Simulation summary

r²SCAN gives a substitutional Zn impurity at the Al site (site 5 of 5) in monoclinic Nb2MoAl9 [C2/m] (substitution level 1/27) a density of states within about 0.4 eV of the Fermi level of 0.157 states/eV per atom, a spin polarisation near the Fermi level of 25.09 %, a net spin moment of the cell of 1.189 μB and a largest spin moment on one atom of 0.543 μB.